{"compound": "CuAl2 (θ phase) (211) twin boundary with S on Al sites", "system": "substituting for Al 1.2 Å from the boundary plane, one solute atom per 0.74 nm²", "method": "r2SCAN meta-GGA", "remark": "not checked against measurements; the solute relaxes over 1 Å off that site", "solute binding energy relative to a substitutional site in bulk CuAl2, negative if bound [eV]": -0.20}